Simulation summary

compound, symmetry, system, functional, remark, result
WVO4, Cmmm, at 8 GPa, DFT (PBEsol), -, volume 10.0 Å³ per atom
trigonal Pb2ZrBa3O9, "P-3m1, no. 164", -, PW91, -, calculated VBM–CBM gap 0.62 eV
rhombohedral CoPtOSe, "R3m, no. 160", under uniaxial strain of +2.25% in the [1-100] direction, PW91, -, ⟨v_F⟩ 2.843 10⁵ m/s; strain-induced change in total energy 2.345 meV atom⁻¹; applied uniaxial stress (σ > 0 for tension) 2.243 GPa
tetragonal Zn3Sn2As2O2, "I4/mmm, no. 139", -, DFT (PBEsol), without LO-TO splitting, ω_max(Γ) 484 cm⁻¹